Formula; Symmetry; Case; Theory; Result
HfZr₄N₅; I4/mmm; -2.4% (001) biaxial strain; r2SCAN; "density of states N(E) averaged over approximately EF ± 0.2 eV 0.294 states/eV per atom; strain energy per atom 29.75 meV per atom; average of the two in-plane principal stresses (tension taken as positive) -17.78 GPa"
V₅Zn₂Al; I4/mmm; -; optB88-vdW; density of states N(E) averaged over approximately EF ± 0.2 eV 0.925 states/eV per atom
Br; I4/mmm; -; LDA (VWN); "density of states N(E) averaged over approximately EF ± 0.2 eV 0.445 states/eV per atom; average band velocity magnitude at EF 12.32 10⁵ m/s"
PtCu3; Pm-3m; +1% biaxial strain in the (110) plane; vdW-DF; density of states N(E) averaged over approximately EF ± 0.2 eV 0.390 states/eV per atom
BaSr₃Pd; I4mm; -; HSE03; "density of states N(E) averaged over approximately EF ± 0.2 eV 0.678 states/eV per atom; shear modulus (VRH average) 9.63 GPa; VRH Young's modulus 23.57 GPa; elastic stiffness c11 31.46 GPa; elastic stiffness c12 9.62 GPa; elastic stiffness c13 7.21 GPa"
Hf₃Fe; Cmcm; -; r2SCAN; density of states N(E) averaged over approximately EF ± 0.2 eV 1.067 states/eV per atom
TaNbV₂Se₆; R3; -; r2SCAN; "density of states N(E) averaged over approximately EF ± 0.2 eV 0.584 states/eV per atom; spin polarization near the Fermi level -4.83 %; largest local magnetic moment (spin contribution) 1.981 μB"
InGa₂BSb₄; R3m; -; HISS; density of states N(E) averaged over approximately EF ± 0.2 eV 0.028 states/eV per atom